{"formula": "ordered Sc0.4In0.2Al0.4N", "sg": "#139", "case": "uniaxial strain ε = +2% along [001]", "xc": "r²SCAN", "remark": "doubtful", "hole effective mass m_h* harmonically averaged over directions [m_0]": 0.456}